Simulation summary

Sc2STe2 (space group R-3m) by r2SCAN+rVV10 → heat of formation -1.63 eV per atom
AgAuIn2S4 (space group P2221) by DFT (PBEsol) → heat of formation -0.36 eV per atom